First-principles data

## AsBa4BiO (space group Cmcm, no. 63)
r2SCAN+rVV10 shifted to the HSE06 gap results
refractive index at long wavelengths: 2.87
electronic permittivity: 8.23
refractive index at 589 nm: 3.51
birefringence at long wavelengths: 0.073
birefringence at 589 nm: 0.383
onset of direct absorption at 1 per μm: 1.18 eV

## Bi2MgO4 (space group P42/mbc, no. 135)
r2SCAN shifted to the HSE06 gap results
refractive index at long wavelengths: 2.13
electronic permittivity: 4.55
refractive index at 589 nm: 2.22
birefringence at long wavelengths: 0.021
birefringence at 589 nm: 0.025
Abbe number: 17

## BiCoO5Sn (space group C2/c, no. 15)
r2SCAN+U shifted to the HSE06 gap results
refractive index at long wavelengths: 2.23
electronic permittivity: 4.97
refractive index at 589 nm: 2.34
birefringence at long wavelengths: 0.157
birefringence at 589 nm: 0.183
onset of direct absorption at 1 per μm: 2.79 eV

## AgSbF6 (space group Ia-3)
r2SCAN shifted to the HSE06 gap results
refractive index at long wavelengths: 1.54
electronic permittivity: 2.36
refractive index at 589 nm: 1.55
Abbe number: 44
onset of direct absorption at 1 per μm: 4.21 eV
calculated onset above band gap: 0.48 eV

## Li3Ho2ErSe6 (space group C2/m)
r2SCAN shifted to the HSE06 gap results
refractive index at long wavelengths: 2.46
electronic permittivity: 6.07
refractive index at 589 nm: 2.63
birefringence at long wavelengths: 0.109
birefringence at 589 nm: 0.149
onset of direct absorption at 1 per μm: 3.58 eV

## C8H12N2NiO4S (space group Pmc21, no. 26)
r2SCAN+rVV10 shifted to the HSE06 gap results
refractive index at long wavelengths: 1.70
electronic permittivity: 2.89
refractive index at 589 nm: 1.73
birefringence at long wavelengths: 0.084
birefringence at 589 nm: 0.092
Abbe number: 42

## C18H17N3O (space group P21, no. 4)
r2SCAN+rVV10 shifted to the HSE06 gap results
refractive index at long wavelengths: 1.80
electronic permittivity: 3.25
refractive index at 589 nm: 1.87
birefringence at long wavelengths: 0.253
birefringence at 589 nm: 0.335
Abbe number: 14

## CrKP2S4Se3 (space group C2, no. 5)
r2SCAN+rVV10 shifted to the HSE06 gap results
refractive index at long wavelengths: 2.40
electronic permittivity: 5.77
refractive index at 589 nm: 2.59
birefringence at long wavelengths: 0.215
birefringence at 589 nm: 0.305
onset of direct absorption at 1 per μm: 2.74 eV

## BrIIn (space group C2, no. 5)
r2SCAN+rVV10 shifted to the HSE06 gap results
refractive index at long wavelengths: 2.13
electronic permittivity: 4.53
refractive index at 589 nm: 2.26
birefringence at long wavelengths: 0.189
birefringence at 589 nm: 0.252
Abbe number: 11

## C16H13BrN4O4S (space group P-1, no. 2)
r2SCAN+rVV10 shifted to the HSE06 gap results
refractive index at long wavelengths: 1.98
electronic permittivity: 3.90
refractive index at 589 nm: 2.29
birefringence at long wavelengths: 0.766
birefringence at 589 nm: 1.346
onset of direct absorption at 1 per μm: 2.44 eV

## NaIn3S5 (space group Pbam)
r2SCAN shifted to the HSE06 gap results
refractive index at long wavelengths: 2.57
electronic permittivity: 6.59
refractive index at 589 nm: 2.77
birefringence at long wavelengths: 0.010
birefringence at 589 nm: 0.032
onset of direct absorption at 1 per μm: 2.57 eV

## AgAuSe (space group Cc, no. 9)
r2SCAN+rVV10 shifted to the HSE06 gap results
refractive index at long wavelengths: 2.93
electronic permittivity: 8.60
refractive index at 589 nm: 3.53
birefringence at long wavelengths: 0.216
birefringence at 589 nm: 0.447
onset of direct absorption at 1 per μm: 2.04 eV

## 2H-CsF3Ni
r2SCAN+U shifted to the HSE06 gap results
refractive index at long wavelengths: 1.53
electronic permittivity: 2.33
refractive index at 589 nm: 1.54
birefringence at long wavelengths: 0.020
birefringence at 589 nm: 0.022
Abbe number: 75
measured: refractive index 1.4784 (at 589 nm, middle principal value)

## PbZrSiO5 (space group C2/c)
r2SCAN shifted to the HSE06 gap results
refractive index at long wavelengths: 2.01
electronic permittivity: 4.03
refractive index at 589 nm: 2.05
birefringence at long wavelengths: 0.056
birefringence at 589 nm: 0.059
Abbe number: 31

## CdNa2Se2 (space group P3m1, no. 156)
r2SCAN+rVV10 shifted to the HSE06 gap results
refractive index at long wavelengths: 2.31
electronic permittivity: 5.35
refractive index at 589 nm: 2.49
birefringence at long wavelengths: 0.051
birefringence at 589 nm: 0.007
onset of direct absorption at 1 per μm: 1.57 eV

## CEr2N2O2 (space group P-3m1, no. 164)
r2SCAN shifted to the HSE06 gap results
refractive index at long wavelengths: 1.95
electronic permittivity: 3.79
refractive index at 589 nm: 1.98
birefringence at long wavelengths: 0.332
birefringence at 589 nm: 0.362
Abbe number: 39

## Ba2TiOF6 (space group Cc)
r2SCAN shifted to the HSE06 gap results
refractive index at long wavelengths: 1.65
electronic permittivity: 2.72
refractive index at 589 nm: 1.67
birefringence at long wavelengths: 0.141
birefringence at 589 nm: 0.157
Abbe number: 48

## Ca8Sb6Sr (space group R-3, no. 148)
r2SCAN+rVV10 shifted to the HSE06 gap results
refractive index at long wavelengths: 2.75
electronic permittivity: 7.58
refractive index at 589 nm: 3.29
birefringence at long wavelengths: 0.065
birefringence at 589 nm: 0.135
onset of direct absorption at 1 per μm: 2.43 eV

## Ca2H8U (space group Immm, no. 71)
r2SCAN shifted to the HSE06 gap results
refractive index at long wavelengths: 2.24
electronic permittivity: 5.02
refractive index at 589 nm: 2.37
birefringence at long wavelengths: 0.150
birefringence at 589 nm: 0.240
onset of direct absorption at 1 per μm: 2.37 eV

## GdRuO4 (space group P-1)
r2SCAN shifted to the HSE06 gap results
refractive index at long wavelengths: 2.77
electronic permittivity: 7.66
refractive index at 589 nm: 3.46
birefringence at long wavelengths: 0.214
birefringence at 589 nm: 0.512
onset of direct absorption at 1 per μm: 2.01 eV

## Br4K2Sr (space group Pbam, no. 55)
r2SCAN+rVV10 shifted to the HSE06 gap results
refractive index at long wavelengths: 1.66
electronic permittivity: 2.77
refractive index at 589 nm: 1.69
birefringence at long wavelengths: 0.005
birefringence at 589 nm: 0.005
Abbe number: 38

## CaEu2I6 (space group P-31m, no. 162)
r2SCAN+rVV10 shifted to the HSE06 gap results
refractive index at long wavelengths: 1.87
electronic permittivity: 3.49
refractive index at 589 nm: 1.92
birefringence at long wavelengths: 0.022
birefringence at 589 nm: 0.030
Abbe number: 22

## C16H18 (space group P21/c, no. 14)
r2SCAN+rVV10 shifted to the HSE06 gap results
refractive index at long wavelengths: 1.75
electronic permittivity: 3.07
refractive index at 589 nm: 1.79
birefringence at long wavelengths: 0.192
birefringence at 589 nm: 0.216
Abbe number: 27

## Cs2S5 (space group P212121, no. 19)
r2SCAN+rVV10 shifted to the HSE06 gap results
refractive index at long wavelengths: 2.05
electronic permittivity: 4.20
refractive index at 589 nm: 2.17
birefringence at long wavelengths: 0.110
birefringence at 589 nm: 0.146
onset of direct absorption at 1 per μm: 2.74 eV